formula	system	theory	remark	result
Ru(10-11) with adsorbed CH3CH(CH3)CH(CH3)CH3	-	detailed balance with unit sticking on r2SCAN+rVV10//rev-vdW-DF2	the same calculation in rev-vdW-DF2 missed its lab check on binding energies	log10 k_des(200 °C) in s⁻¹ 5.9; log10 k_des(300 °C) in s⁻¹ 7.6; log10 k_des(400 °C) in s⁻¹ 8.8
ferroelectric orthorhombic HfO2	K-on-Hf substitution	DD-RSH-CAM	a charge may not be stable	photoluminescence linewidth at 300 K for recombination of a conduction-band electron with the defect in charge state -2 0.85 eV